Computed values

crystal & symmetry & case & functional & result \\
\hline
1T-TiSe2 & P-3m1 & sheet, 3 layers & LDA & density of states within about 0.2 eV of the Fermi level 0.319 states/eV per atom \\
Rh3Si2 & P-3m1 & (0001) face, 5.0 Å film & optB88-vdW & work function 4.77 eV \\
TiAu4 & I4/m & (110) face, 9.1 Å film & LDA & calculated band gap 0.00 eV \\
Co3Sn2S2 & R-3m & selenium at the sulfur position, 1 in 8 & PBEsol & net spin moment of the cell 3.985 μB; largest spin moment on one atom 0.344 μB \\